Calculated properties

1. BaNiSi (P4/nmm): AM05 volume 26.1 Å³/atom
2. TiOsTe (F-43m, #216): DFT-LDA volume 18.6 Å³/atom
3. RuNiIr (I4mm, #107): DFT (PBEsol) density of states within about 0.2 eV of the Fermi level 1.329 states/eV per atom, mean Fermi velocity 3.576 10⁵ m/s, shear modulus (Hill average) 166.4 GPa, Young's modulus (Hill average) 422.5 GPa, elastic constant C11 569.8 GPa, elastic constant C12 157.6 GPa
4. Mg3Zr2 (R-3m, #166), +3% biaxial strain in the (0001) plane: DFT (PBEsol) lowest optical phonon at the zone centre (negative if imaginary) 65.87 cm⁻¹
5. stannite-type Cu2HgSiTe4: HSE06 hybrid DFT calculated band gap 0.84 eV
6. LaAgGaIn (F-43m, #216): DFT (PBEsol) volume 22.4 Å³/atom
7. TiTaWPt (P4mm, #99): vdW-DF2 resistivity times mean free path, ρλ (in the basal plane) 11.53 10⁻¹⁶ Ω m², resistivity times mean free path, ρλ (along c) 12.60 10⁻¹⁶ Ω m²
8. Fe2CoNi3 (P2/m, #10): PBEsol+DMFT largest lasting moment of a d shell in the paramagnet 2.324 μB, largest instantaneous moment of a d shell 2.636 μB
9. Ag2MnPbS4 (I-42m, #121): r2SCAN meta-GGA energy of formation -0.43 eV/atom
10. K2MgSnS4 (I-42m), on the lattice of K2MgGeS4: r²SCAN+D3(BJ)-ATM static permittivity 7.3
11. InVO4 (indium vanadate) (Cmcm, #63), -1.6% uniaxial strain along [100]: PBEsol+DMFT largest lasting moment of a d shell in the paramagnet 0.000 μB, largest instantaneous moment of a d shell 1.477 μB
12. LiNaMoSe4 (I-4, #82): DFT (PBEsol) energy of formation -0.54 eV/atom